Simulation summary

1. strontium aluminum selenide (SrAl2Se4) in Cccm, orthorhombic, for T = 600 K: r2SCAN+rVV10 median speed (heat carriers along the best direction) 1.6 km/s, median lifetime (heat carriers along the best direction) 4.0 ps
2. calcium yttrium oxide (CaY2O4) in Pnma, orthorhombic, for T = 300 K: r²SCAN median speed (heat carriers along the best direction) 2.3 km/s, median lifetime (heat carriers along the best direction) 1.4 ps
3. BaCuTe2O7 in Ama2, at 300 K: r²SCAN median speed (heat carriers along the best direction) 2.2 km/s, median lifetime (heat carriers along the best direction) 9.7 ps
4. ScSbSe3 in P2_1/m, monoclinic, for T = 600 K: r2SCAN+rVV10 median speed (heat carriers along the best direction) 1.6 km/s, median lifetime (heat carriers along the best direction) 7.7 ps
5. titanium sulfide (Ti2S) in Pnnm, orthorhombic, for T = 600 K: r²SCAN median speed (heat carriers along the best direction) 2.7 km/s, median lifetime (heat carriers along the best direction) 4.1 ps
6. ZnCuLa2As2O2 in P-4m2, tetragonal, for T = 600 K: r²SCAN median speed (heat carriers along the best direction) 2.0 km/s, median lifetime (heat carriers along the best direction) 2.7 ps
7. GaTeF in Pnnm, orthorhombic, for T = 300 K: r2SCAN+rVV10 median speed (heat carriers along the best direction) 1.5 km/s, median lifetime (heat carriers along the best direction) 8.8 ps
8. barium yttrium selenide (BaY2Se4) in Pnma, orthorhombic, for T = 600 K: r2SCAN+rVV10 median speed (heat carriers along the best direction) 1.4 km/s, median lifetime (heat carriers along the best direction) 4.2 ps
9. manganese chromium sulfide (MnCr2S4) in C2/m, monoclinic, for T = 300 K: r²SCAN median speed (heat carriers along the best direction) 2.2 km/s, median lifetime (heat carriers along the best direction) 5.5 ps
10. strontium indium gallium oxide (Sr2InGaO5) in Cmc2_1, orthorhombic, for T = 300 K: r²SCAN median speed (heat carriers along the worst direction) 1.8 km/s, median lifetime (heat carriers along the worst direction) 9.1 ps
11. MgTeO4 in Cmmm, orthorhombic, for T = 600 K: r²SCAN median speed (heat carriers along the worst direction) 2.3 km/s, median lifetime (heat carriers along the worst direction) 6.4 ps
12. 2H-WSe2 in P63/mmc, at 600 K: r2SCAN+rVV10 median speed (heat carriers along the worst direction) 1.1 km/s, median lifetime (heat carriers along the worst direction) 47 ps